When Mg-site Ag (Ag(Mg)) (4-fold site) in beta′-Mg9Si5 (1 of 18 replaced) is calculated with rVV10 (remark: doubtful: it includes the strain energy of another functional's geometry), the ΔE_sub is 0.4 eV.